Calculated properties

1. single Cu adatom at a B-type step on Cu(111) with Ni in every other edge site: r2SCAN+rVV10 (remark: the added element's arrangement is assumed) shortest distance to an Cu atom at the bottom of the step 2.35 Å, Bader atomic charge at the step foot 0.00 e, absolute value of the Hirshfeld magnetic moment at the step's foot 0.00 μB